DFT results

[PBE+D3(BJ)] antimony(III) bromide in C2/m, nanosheet, number of layers: 2: mean nearest-neighbour distance = 2.826 angstrom, thickness t measured between outermost atomic centres = 9.756 angstrom, avg. interlayer spacing = 6.448 angstrom
[PBE+D3(BJ)] ordered InSe0.5S0.5 in R3m, nanosheet, number of layers: 2: mean nearest-neighbour distance = 2.593 angstrom, thickness t measured between outermost atomic centres = 13.48 angstrom, avg. interlayer spacing = 8.205 angstrom
[GGA-PBE] FeCoB2(010) surface in Amm2, 7.2-Å-thick slab: mean nearest-neighbour distance = 1.939 angstrom, film thickness measured between the outermost atomic centers = 5.694 angstrom, min. internuclear distance = 1.767 angstrom
[GGA-PBEsol] Au3Ag(010) surface in C2/m, 8.6-Å-thick slab: mean nearest-neighbour distance = 2.795 angstrom, film thickness measured between the outermost atomic centers = 7.104 angstrom, min. internuclear distance = 2.771 angstrom